With WC, we obtain for tetragonal TaNbFe$_2$Co$_2$Ga$_2$ (P-4m2) (remark: doubtful: it includes the strain energy of another functional's geometry) an energy of mixing ΔE$_{mix}$ (reference states: NbFeCoGa and TaFeCoGa, both in space group F-43m) of -0.097 meV per atom.